DFT results

Task: estimate the HISS result for GaInAuCa (C2/m).
Answer: density of states N(E) averaged over approximately E_F ± 0.2 eV 0.239 states/eV per atom

Task: estimate the vdW-DF-cx result for the (001) surface of AuAl (P4/nmm) (10.5 Å film) (remark: doubtful).
Answer: density of states N(E) averaged over approximately E_F ± 0.2 eV 0.284 states/eV per atom

Task: estimate the GGA-PBEsol result for the (10-10) surface of La6InSn2 (P-62m) (7.5 Å film).
Answer: density of states N(E) averaged over approximately E_F ± 0.2 eV 1.527 states/eV per atom

Q: What does GGA-PBEsol give for Pd7Fe5(100) (C2/m) (6.6 Å thick layer)?
A: The density of states N(E) averaged over approximately E_F ± 0.2 eV is 0.972 states/eV per atom, the near-E_F spin polarization is -55.95 % and the largest local magnetic moment (spin contribution) is 3.204 μ_B.

Task: estimate the optB88-vdW result for the (010) surface of Ca3Pt4Si2 (C2/m) (6.4 Å film).
Answer: density of states N(E) averaged over approximately E_F ± 0.2 eV 0.501 states/eV per atom

Q: What does BEEF-vdW give for a (100)-oriented slab of GaAu4Hf (~7 Å slab cut parallel to the {110} planes of the tetragonal parent structure) (remark: doubtful)?
A: The density of states N(E) averaged over approximately E_F ± 0.2 eV is 0.453 states/eV per atom.

Q: What does SCAN+rVV10 give for rutile RuO2(110) (15.8 Å thick layer)?
A: The density of states N(E) averaged over approximately E_F ± 0.2 eV is 0.555 states/eV per atom.

Task: estimate the r²SCAN result for CuTiGeSi(100) (P4/nmm) (7.2 Å thick layer) (remark: doubtful).
Answer: density of states N(E) averaged over approximately E_F ± 0.2 eV 0.564 states/eV per atom

Task: estimate the r2SCAN+SOC result for GaPdRhBa2 (P4/nmm) (remark: doubtful).
Answer: density of states N(E) averaged over approximately E_F ± 0.2 eV 0.386 states/eV per atom

Task: estimate the r2SCAN+D3(BJ)-ATM result for InCuAg3(100) (Pnma) (13.9 Å thick layer) (remark: doubtful).
Answer: density of states N(E) averaged over approximately E_F ± 0.2 eV 0.317 states/eV per atom

Q: What does r²SCAN give for a (100)-oriented slab of Au4BaAs2 (about 12 Å thick, orientation given in the ordered crystal's axes, with copper in place of the outermost gold)?
A: The density of states N(E) averaged over approximately E_F ± 0.2 eV is 0.344 states/eV per atom.

Task: estimate the r2SCAN+rVV10 result for Ni7Fe2(0001) (P-31m) (12.0 Å thick layer).
Answer: density of states N(E) averaged over approximately E_F ± 0.2 eV 0.845 states/eV per atom, near-E_F spin polarization -67.02 % and largest local magnetic moment (spin contribution) 3.028 μ_B

Q: What does r²SCAN give for In2GaNSb2 (P3m1)?
A: The density of states N(E) averaged over approximately E_F ± 0.2 eV is 0.178 states/eV per atom.

Q: What does HLE17 give for IrTa4(110) (I4/m) (10.1 Å thick layer)?
A: The density of states N(E) averaged over approximately E_F ± 0.2 eV is 1.192 states/eV per atom.

Task: estimate the HSE result for Ru2EuAs2(101) (I4/mmm) (7.7 Å thick layer).
Answer: density of states N(E) averaged over approximately E_F ± 0.2 eV 0.379 states/eV per atom, near-E_F spin polarization 36.66 % and largest local magnetic moment (spin contribution) 6.976 μ_B

Task: estimate the HSE result for Co3RhIr2(11-20) (P3m1) (5.3 Å thick layer).
Answer: density of states N(E) averaged over approximately E_F ± 0.2 eV 0.410 states/eV per atom, near-E_F spin polarization 6.12 % and largest local magnetic moment (spin contribution) 2.219 μ_B

Task: estimate the MS1 result for Al4CuNi2 (Amm2).
Answer: density of states N(E) averaged over approximately E_F ± 0.2 eV 0.342 states/eV per atom

Q: What does HSE give for PdZr6Te2(10-10) (P-62m) (20.0 Å thick layer)?
A: The density of states N(E) averaged over approximately E_F ± 0.2 eV is 0.653 states/eV per atom.

Q: What does r²SCAN give for Au2CaBa(110) (Fm-3m) (10.7 Å thick layer) (remark: doubtful)?
A: The density of states N(E) averaged over approximately E_F ± 0.2 eV is 0.664 states/eV per atom.

Q: What does r²SCAN give for a (100)-oriented slab of Al7Mg2Ca3 (about 14 Å thick, orientation given in the ordered crystal's axes, with gallium in place of the outermost aluminum) (remark: doubtful: a label or description may not fit the structure that was computed)?
A: The density of states N(E) averaged over approximately E_F ± 0.2 eV is 0.408 states/eV per atom.

Q: What does PBEsol+SOC give for rock salt AmP(110) (6.0 Å thick layer)?
A: The density of states N(E) averaged over approximately E_F ± 0.2 eV is 1.816 states/eV per atom, the largest local magnetic moment (spin contribution) is 5.995 μ_B and the max. abs. orbital moment on a single atom is 1.138 μ_B.

Task: estimate the HSE result for Ni3C(11-20) (P6322) (4.5 Å thick layer).
Answer: density of states N(E) averaged over approximately E_F ± 0.2 eV 0.404 states/eV per atom

Q: What does r2SCAN+rVV10 give for Ni2LaSbN(100) (Cmcm) (5.6 Å thick layer)?
A: The density of states N(E) averaged over approximately E_F ± 0.2 eV is 0.758 states/eV per atom.

Task: estimate the r²SCAN result for the (110) surface of Hf2ZrIrN (Cmcm) (9.3 Å film).
Answer: density of states N(E) averaged over approximately E_F ± 0.2 eV 0.696 states/eV per atom

Q: What does GGA-PBEsol give for the (111) surface of Y6Al2N (Fm-3m) (11.0 Å film)?
A: The density of states N(E) averaged over approximately E_F ± 0.2 eV is 1.055 states/eV per atom.

Task: estimate the r2SCAN+SOC result for TiNb3Hf2C6(100) (C2/m) (14.3 Å thick layer) (remark: doubtful).
Answer: density of states N(E) averaged over approximately E_F ± 0.2 eV 0.342 states/eV per atom

Q: What does GGA-PBEsol give for the (11-20) surface of SrAl2 (P6/mmm) (13.9 Å film)?
A: The density of states N(E) averaged over approximately E_F ± 0.2 eV is 0.747 states/eV per atom.

Task: estimate the mBEEF result for the (010) surface of Hf3Pd2NiGaAl2 (Amm2) (18.2 Å film).
Answer: density of states N(E) averaged over approximately E_F ± 0.2 eV 0.491 states/eV per atom

Q: What does r2SCAN+rVV10 give for the (010) surface of TiNiCu2 (P21/m) (3.8 Å film)?
A: The density of states N(E) averaged over approximately E_F ± 0.2 eV is 0.624 states/eV per atom.

Task: estimate the r2SCAN+SOC result for PtIr3(110) (P4/mmm) (9.6 Å thick layer).
Answer: density of states N(E) averaged over approximately E_F ± 0.2 eV 1.154 states/eV per atom

Q: What does rev-vdW-DF2 give for In3Se(11-20) (R-3m) (3.9 Å thick layer)?
A: The density of states N(E) averaged over approximately E_F ± 0.2 eV is 0.342 states/eV per atom.

Task: estimate the HISS result for Cu5Pd4 (Immm).
Answer: density of states N(E) averaged over approximately E_F ± 0.2 eV 0.211 states/eV per atom